Computed values

CoPtO2 delafossite, at 4.5 GPa; PBEsol (remark: doubtful); density of states within about 0.2 eV of the Fermi level: 0.185 states/eV per atom; Drude plasma energy (along c): 0.211 eV; resistivity times mean free path, ρλ (along c): 6645 10⁻¹⁶ Ω m²
Ga5AlP6 [Cm], +2% biaxial strain in the (001) plane, other dimensions held; GLLB-SC; calculated band gap: 2.32 eV
Ti4CuLiS8 [F-43m, no. 216]; GFN1-xTB (tight binding); calculated band gap: 0.00 eV
GaIn2Sc2N5 [Cm, no. 8]; r²SCAN+SOC; calculated smallest direct gap: 2.396 eV